Computed values

Calculations on O substituting for N (next to 6 Ta) in Ta2NbCN2 [P3m1] (1 in 8) with r2SCAN+rVV10 (remark: doubtful: it includes the strain energy of another functional's geometry) yield an energy of substitution of -1.70 eV.
Calculations on Ni(Co) (12-fold site) in GdCo9Si2 [#141] (sublattice concentration 1/18) with GGA-PBEsol yield an energy of substitution of -0.27 eV.